{"formula": "Mg3Zn2O5", "sg": "I4/mmm", "xc": "DFT (PBE)", "calculated band gap [eV]": 2.02}